monoclinic ZrO2, Os substitutional on Zr, charge -3, spin 1/2, about C1 symmetry, nucleus: Os with 4 O at 1.97 to 2.09 Å and 1 Zr at 2.64 Å, part of the defect and with the most spin
functional: r2SCAN on HSE06 geometries
remark: this charge is never the stable one
net unpaired spin inside the atomic Voronoi polyhedron: 0.878 electrons

baddeleyite-type HfO2, defect pair of an In substitutional on Hf and a S substitutional on O, charge 0, spin 1/2, on the O site with 3 Hf at a mean 2.08 Å, about C1 symmetry, nucleus: Hf with 7 O at 2.07 to 2.24 Å and 1 S at 2.82 Å, 2.82 Å from the atom with the most spin
functional: DD-PBE0 on HSE06 geometries
remark: this charge is never the stable one
net unpaired spin inside the atomic Voronoi polyhedron: -0.009 electrons

diamond cubic Si (Fd-3m), Be on Si's site, charge -1, spin 1/2, about Cs symmetry, nucleus: Si with 4 Si at 2.36 to 2.38 Å, 5.78 Å from the atom with the most spin, mean of 2 alike
functional: PBEsol on HSE06 geometries
remark: probably depends on the cell's size
net unpaired spin inside the atomic Voronoi polyhedron: 0.026 electrons

HfSiO4 (I41/amd), Al on Si's site next to N on O's site, charge +3, spin 1/2, about C1 symmetry, nucleus: Hf with 8 O at 2.07 to 2.64 Å, 3.44 Å from the atom with the most spin
functional: PBEsol on HSE06 geometries
net unpaired spin inside the atomic Voronoi polyhedron: 0.017 electrons